HISS run on magnesium gallium sulfide (Mg2Ga2S5), two-dimensional crystal, two layers, parallel, S over a deeper S finished: calculated band gap = 2.98 eV
HSE06 run on zinc gallium sulfide (P-42m) finished: calculated band gap = 3.20 eV
PBEsol+DMFT run on GdNiSn (P63/mmc) (remark: 4f levels left out) finished: calculated band gap = 0.00 eV
BLYP run on MAX-phase V2GaC finished: calculated band gap = 0.00 eV
HSE06 run on ordered Cd0.5Hg0.5Te (P3m1), 1 + 1 superlattice finished: calculated band gap = 0.57 eV
DD-r2SCANH run on ThPbS3 (P21/m) finished: calculated band gap = 1.95 eV
r²SCAN run on Ba2Cu2AsSb (Pmma) finished: calculated band gap = 0.00 eV
LDA run on anatase TiO2 (I41/amd) finished: calculated band gap = 2.09 eV [measured: band gap 3.2 eV (anatase, bulk)]
r2SCAN+SOC run on ordered HfRuSi0.5Ge0.5 (P-6m2), 1 + 1 superlattice finished: calculated band gap = 0.00 eV
HSE06 run on strontium lithium oxide (SrLi2O2) (I4_1/amd) finished: calculated band gap = 4.65 eV
PBEsol run on TaCoNiAl (R-3m), 2 + 2 superlattice finished: calculated band gap = 0.00 eV
MS2 run on InSH (Pm) finished: calculated band gap = 2.04 eV